KNa4F5 (R-3m)
functional: DFT-HSE06
enthalpy of formation: -2.79 eV atom⁻¹

Bi3S3O2 (I4/mmm)
functional: r²SCAN+D3(BJ)
enthalpy of formation: -0.87 eV atom⁻¹

ZrTi5O6 (P-62m)
functional: DFT (LDA)
remark: doubtful: it includes the strain energy of another functional's geometry
enthalpy of formation: -3.06 eV atom⁻¹

Ni2CuIn4 (I4/mmm)
functional: TM
enthalpy of formation: -0.09 eV atom⁻¹

HfTi2GeO8 (C2/m)
functional: OFR2
enthalpy of formation: -2.90 eV atom⁻¹

CsRbCaH4 (I4mm)
functional: DFT-r2SCAN
enthalpy of formation: -0.44 eV atom⁻¹

Ca3Zn2Ga (P4/mmm)
functional: r²SCAN+SOC
enthalpy of formation: -0.32 eV atom⁻¹

KY2NbO6 (C2/m)
functional: DFT-HSE06
enthalpy of formation: -3.16 eV atom⁻¹